DFT results

4H-carborundum, O_C–B_Si complex, 4H polytype, charge +1, Cs symmetry, atom: the defect's O, with 3 Si as neighbours by r²SCAN → on-site force constant along the stiffest axis (all other atoms fixed) 15.2 eV/Å², on-site force constant along the intermediate principal axis (all other atoms fixed) 14.5 eV/Å², on-site IFC (softest axis, other atoms fixed) 9.34 eV/Å²